compound, space group, system, method, remark, electron effective mass [m_e]
Na₂AgTlF₆, R3, "biaxial ε∥ = -3%, (112̄0) plane", DFT-HSE06, -, 0.60
BaCdAsF, P4/nmm, under uniaxial strain of +1.5% in the [001] direction, DFT (LDA), -, 0.24
CuC2N3, Cmcm, -, r2SCAN+D3(BJ), -, 0.37
SnGeO4, Cmmm, -, DFT-PBEsol, -, 0.19
Cu₂Bi₂O₂SSe, P4mm, -, TASK, -, 0.34
C₈H₈Br₄, P2₁/c, -, r2SCAN+rVV10+SOC, doubtful, 2.34
Al₃GaGe₄Se₄, C2/m, -, HLE16, -, 0.25
C₅H₅ClIAs, P2₁/m, -, rVV10, doubtful, 1.73
VCoGe, F-43m, -, DFT (LDA), -, 0.36
Sr₃PbH₂, Cmcm, -, HISS, -, 0.24
LiAuCl2, R-3m, -, rVV10, -, 0.59
C₇H₃ClN₂O₂, P1̄, under an applied pressure of 1.5 GPa, rVV10, doubtful, 6.93
CSe2, P42/mnm, at 6 GPa, HSE06+D3, -, 0.49
Mg₂MnSe₃, Imm2, under an applied pressure of 2 GPa, DFT-PBEsol, -, 1.74
HfSn₃S₇Se, R3m, "biaxial ε∥ = -0.8%, (0001) plane", DFT-HSE06, -, 0.40
Rb₂AgCoCl₆, P3̄m1, -, TASK, doubtful, 2.38